Crystal, Space group, Method, Result
hexagonal Au-Cu compound Au₃Cu, "P6₃/mmc, no. 194", r2SCAN meta-GGA, unit cell dimension a 5.614 angstrom; c-axis lattice parameter 4.734 angstrom; crystal density 16.82 g cm⁻³; average nearest-neighbor distance 2.776 angstrom; shortest interatomic distance d_min 2.766 angstrom
tetragonal FeNi₅As (iron nickel arsenide), "P4/mmm, no. 123", DFT (PBEsol), unit cell dimension a 3.571 angstrom; c-axis lattice parameter 6.412 angstrom; crystal density 8.618 g cm⁻³; average nearest-neighbor distance 2.372 angstrom; avg. distance from As to its 8 NNs 2.334 angstrom